Calculated properties

* MgTiTa2O8 (C2), neutral vacant tantalum site (6-fold site), 24-atom supercell, elemental reference states: SCAN+rVV10 (remark: doubtful: it includes the strain energy of another functional's geometry) formation energy 16.5 eV